Calculated properties

Cs2Pt3S4 (Fmmm) was studied in r2SCAN, where its formation energy from the elements equals -0.90 eV per atom.

La4H3FCl8 (Imm2) was studied in SevenNet-0+D3(BJ) (machine-learned potential) (remark: doubtful: it relaxed to a cell whose proportions differ from the given one's by over 8%), where its formation energy from the elements equals -2.30 eV per atom.

TiHf6Zr2 (Amm2) was studied in r2SCAN+rVV10, where its formation energy from the elements equals 0.04 eV per atom.

Within r2SCAN, Mg3Y3PtPd2 (P-62m) is found to have a formation energy from the elements of -0.81 eV per atom.

Cu6AsPS4Se4 (Amm2) was studied in LDA (remark: doubtful: it includes the strain energy of another functional's geometry), where its formation energy from the elements equals -0.22 eV per atom.

Within r2SCAN, Zr2Ag3PdSn2 (Pn-3m) is found to have a formation energy from the elements of -0.20 eV per atom.

SrPd4In (F-43m) was studied in BLYP (remark: doubtful: it includes the strain energy of another functional's geometry), where its formation energy from the elements equals -0.50 eV per atom.

Ag6InAl (R-3) was studied in PBEsol, where its formation energy from the elements equals -0.03 eV per atom.

Cs2ZnCl4F (P4/mmm) was studied in TM (remark: doubtful: it includes the strain energy of another functional's geometry), where its formation energy from the elements equals -1.64 eV per atom.

Within PBEsol, ordered Cs0.25Li0.75Ta0.25Nb0.75S3 (R-3) is found to have a formation energy from the elements of -0.98 eV per atom.

Within HSE06, Mg3ZrCu4 (R-3m) (remark: doubtful: it includes the strain energy of another functional's geometry) is found to have a formation energy from the elements of -0.08 eV per atom.

Pt2Ag5 (C2/m) was studied in PBEsol, where its formation energy from the elements equals 0.02 eV per atom.

Ti2RuNiBi2 (I-42d) was studied in LDA (remark: doubtful: it includes the strain energy of another functional's geometry), where its formation energy from the elements equals -0.24 eV per atom.

Within LAK, PtCo3Ge4 (Pm) (remark: doubtful: it includes the strain energy of another functional's geometry) is found to have a formation energy from the elements of -0.01 eV per atom.

Measurements on As2Se3 (phase not stated) find a formation enthalpy of -103 kJ/mol, or -0.2135 eV/atom (single crystal, 298.15 K, uncertainty 21 kJ/mol, direct synthesis calorimetry). Within LDA, As2Se3 (C2/m) (remark: doubtful: it includes the strain energy of another functional's geometry) is found to have a formation energy from the elements of -0.06 eV per atom.

Within MACE-MPA-0 (machine-learned potential), Pd4Ag3Ga (I4/mmm) is found to have a formation energy from the elements of -0.24 eV per atom.

Li2Ta3N5 (C2/m) was studied in SG4 (remark: doubtful: it includes the strain energy of another functional's geometry), where its formation energy from the elements equals -1.18 eV per atom.

Within PET-OMAD-S (machine-learned potential), Nb2WSi3Ge3 (C2) is found to have a formation energy from the elements of -0.41 eV per atom.

Within r2SCAN, Sr2PdGe2 (C2/m) is found to have a formation energy from the elements of -0.74 eV per atom.

Mg3BePo4 (P-43m) was studied in r2SCAN, where its formation energy from the elements equals -0.58 eV per atom.

Within PET-OMAD-S (machine-learned potential), ordered AgAl0.5Ga0.5S0.5Te1.5 (P1) is found to have a formation energy from the elements of -0.33 eV per atom.

BaCrP2O7 (P-1) was studied in HSE06, where its formation energy from the elements equals -2.68 eV per atom.

Within LDA, TiRuIrAl (F-43m) (remark: doubtful: it includes the strain energy of another functional's geometry) is found to have a formation energy from the elements of -0.95 eV per atom.

BaSr2Ag3O6 (C2/m) was studied in PBEsol (remark: doubtful: it relaxed to a cell whose proportions differ from the given one's by over 8%), where its formation energy from the elements equals -1.53 eV per atom.

Co4CuNi3P4 (I-42m) was studied in r2SCAN, where its formation energy from the elements equals -0.36 eV per atom.

ordered MoS0.5Te1.25Se0.25 (Pm) was studied in rVV10, where its formation energy from the elements equals -0.41 eV per atom.

La2GeI2 (R-3m) was studied in LDA (remark: doubtful: it includes the strain energy of another functional's geometry), where its formation energy from the elements equals -1.46 eV per atom.

Ba2Mg6Ge3 (P-62m) was studied in LDA (remark: doubtful: it includes the strain energy of another functional's geometry), where its formation energy from the elements equals -0.37 eV per atom.

Within PBEsol, VCoAs (Pnma) is found to have a formation energy from the elements of -0.49 eV per atom.

La2MoO6 (I4_1/acd) was studied in HSE06, where its formation energy from the elements equals -3.00 eV per atom.

CaIrAl3Ga3 (P4mm) was studied in LDA (remark: doubtful: it includes the strain energy of another functional's geometry), where its formation energy from the elements equals -0.45 eV per atom.

Within PBEsol, La6Pd3PtGe4 (C2) is found to have a formation energy from the elements of -0.87 eV per atom.